the aqueous oxidation of the Zn-Te bond of Zn(OH)(H2O)2-TeH (a cluster model of ZnTe) by H2O2, 3 further explicit waters, etchant at 1 mol/L, multistep oxidation / ωB97M-V/SMD//B3LYP-D4 (remark: this method missed its lab check; probably too high, as this functional overestimates saddles with a long O-O bond; includes the metal's uptake of water; the metal may hold too few waters) / Gibbs energy at 25 °C of the 2nd TS (forming bond Te–O, breaking bonds Zn–Te and O–O, one hydrogen transfer) minus that of the separated reactants 94.7 kJ/mol
the aqueous cleavage of the Si-Ge bond of SiH2-Ge on an edge of a ten-atom cage cut from silicon and capped with H, as on a (100) face, with Si elsewhere (a cluster model of SiGe) by HF2⁻, 3 further explicit waters, etchant at 1 mol/L, associative path / PBE0-D3(BJ)/SMD//B3LYP-D4 (remark: this method missed its lab check; no saddle was found, so a constrained structure stands in for it) / G(TS2) − G(separated reactants) for the Si–Ge bond-breaking step at 25 °C 82.3 kJ/mol
wet chemical oxidation of the Zn-Te bond in ZnTe (cluster model Zn(OH)(H₂O)₂-TeH) by aqueous Br₂, explicit solvation by 3 extra waters, 1 molar etchant, oxidation in more than one elementary step / r2SCAN-D4/SMD//B3LYP-D4 (remark: this method missed its lab check; no saddle was found, so a constrained structure stands in for it; in ωB97M-V/SMD it lies below a neighboring minimum, so is no barrier from that side; includes the metal's uptake of water; the metal may hold too few waters) / free energy of the second transition state (Br–Br bond breaking) with respect to the isolated reactants at 25 °C -94.9 kJ/mol / Gibbs energy of the third activated complex (Te-Br bond forming) minus the summed Gibbs energies of the individual reactants at 25 °C -126.5 kJ/mol
H₃PO₄-assisted aqueous hydrolysis of the B-N bond in the boron nitride cluster model B(NH₂)(OH)-NHB(NH₂)₂, microsolvated by 3 extra waters, 1 mol/L etchant, associative route / ωB97M-V/SMD//B3LYP-D4 (remark: this method missed its lab check; in ωB97M-V/SMD it lies below a neighboring minimum, so is no barrier from that side) / Gibbs free energy change from the isolated reactants to the second transition state (hydrogen transfer) at 25 °C -5.6 kJ/mol
the aqueous cleavage of the Si-H bond of SiH(SiH3)2-H (a cluster model of silicon) by HF2⁻, 1 further explicit water, etchant at 1 mol/L, associative path / LC-ωPBE-D3(BJ)/SMD//B3LYP-D4 (remark: this method missed its lab check; no saddle was found, so a constrained structure stands in for it; with so few waters the separated reactants lie too high, so the etchant seems too reactive) / free energy of the Si–H cleavage/H-transfer transition state TS2 at 25 °C relative to the reactants at infinite separation 86.8 kJ/mol
wet chemical oxidation of the Ga-P bond in GaP (cluster model Ga(OH)₂(H₂O)-PH₂) by aqueous Br₂, explicit solvation by 3 extra waters, 1 molar etchant, oxidation in more than one elementary step / ωB97M-V/SMD//B3LYP-D4 (remark: this method missed its lab check; no saddle was found, so a constrained structure stands in for it; includes the metal's uptake of water; the metal may hold too few waters) / G(TS2) − G(separated reactants) for the Ga–P bond-breaking step at 25 °C -158.7 kJ/mol